First-principles data

According to PBEsol ΔSCF on HSE06 geometries, a Ge atom (bonded to 1 H at 1.51 Å, 1 O at 1.78 Å and 2 Ge at 2.41 to 2.42 Å; bonded to the added H; 1.0 Å into the Ge from the interface) at interstitial H (charge -1; 0.1 Å into the amorphous GeO2 from the interface) in a stack of GeO2 on (001) germanium (remark: atoms' shifts narrowly missed their lab check; one small model of the interface; includes a wider rearrangement of the stack; atoms move off their sites) has a Ge 2p core-level shift (CLS) referenced to the same atom in the defect-free cell of -0.71 eV, a Ge 2p ΔBE, initial-state part (with defect minus without, same atom) of -0.58 eV and a final-state (screening) contribution to the Ge 2p binding energy shift relative to the same atom in the defect-free structure of -0.13 eV.